First-principles data

When Al3CoPt2 (P4/mmm) is calculated with r2SCAN (remark: doubtful: it includes the strain energy of another functional's geometry), the formation enthalpy is -0.81 eV/atom. When PbMgSeTe (P2/m) is calculated with SOGGA, the formation enthalpy is -0.65 eV/atom. We ran rev-vdW-DF2 on TaTi2Se4Te2 (P3m1) and found that its formation enthalpy is -0.76 eV/atom. When Ni2Te3 (R-3) is calculated with MACE-MPA-0 (machine-learned potential), the formation enthalpy is -0.24 eV/atom. When Au3Fe2Ge (P6_3/mmc) is calculated with PBEsol, the formation enthalpy is 0.42 eV/atom. When Ga4HgInSe8 (P-42m) is calculated with HSE06 (remark: doubtful: it includes the strain energy of another functional's geometry), the formation enthalpy is -0.57 eV/atom. We ran PET-OMAD-S (machine-learned potential) on Hf5WZn2 (I4/mmm) and found that its formation enthalpy is -0.03 eV/atom. When AuPd2Pt (P4/mmm) is calculated with HSE06, the formation enthalpy is -0.05 eV/atom. We ran BEEF-vdW on BNi2Ru4Ti2 (I4/mmm) and found that its formation enthalpy is -0.40 eV/atom. When T′-phase lanthanum cuprate is calculated with optB88-vdW (remark: doubtful: it includes the strain energy of another functional's geometry), the formation enthalpy is -2.95 eV/atom. When C2PbSi7 (Cm) is calculated with LAK (remark: doubtful: it includes the strain energy of another functional's geometry), the formation enthalpy is 0.38 eV/atom. When Al3Co6MoTa2 (P4/mmm) is calculated with mBEEF (remark: doubtful: it includes the strain energy of another functional's geometry), the formation enthalpy is -0.37 eV/atom.